First-principles data

Crystal & System & Method & Remark & Segregation energy from the same sort of site in bulk NiAl (negative if bound) (most stable site) [eV] \\
\hline
Ru substituting for Al at the Σ5 (210)[001] symmetric tilt grain boundary in CsCl-type NiAl & 1.36 solute atoms per nm² & r²SCAN & not checked against measurements & -1.26 \\